Computed values

Crystal & System & Method & Remark & Adsorbate binding energy E_b (more negative = stronger binding) [eV] \\
\hline
Ta(NMe2)5 adsorbed on α-quartz SiO2(0001) with 9.7 geminal silanols per nm² & coverage 0.70 per nm², intact & ωB97M-V//r2SCAN+rVV10 & the same calculation in r2SCAN+rVV10 missed its lab check & -0.84 \\